[TASK] aluminum on the gallium site near the Al2O3/GaN(0001) interface, GaN side of interface 1, the Ga-face (0001) of GaN facing Al2O3, 6.1 Å in, 4 N neighbours (remark: one site in one model; shallow levels aren't counted): stable charge state q for EF anywhere in the GaN band gap = 0.00 e